Calculated properties

At the MS2 level, orthorhombic ordered Ba0.5Ca0.5HfO3 (Imm2) shows a calculated minimum direct band gap of 4.337 eV.
According to GFN1-xTB (tight binding), tetragonal ordered Sn0.1Si0.9 (I-4m2) (ε_[001] = -0.5%, uniaxial) has an energy relative to the unstrained structure of 0.144 meV/atom and a stress along the uniaxial loading direction (positive for tension) of -0.405 GPa.
At the RPBE level, Li2PdO2 (Immm) shows a calculated minimum direct band gap of 1.608 eV.
At the revPBE+D3 level, Ga2AsP (Cm) (-1% uniaxial strain along [001]) shows an effective mass of electrons of 0.16 m0.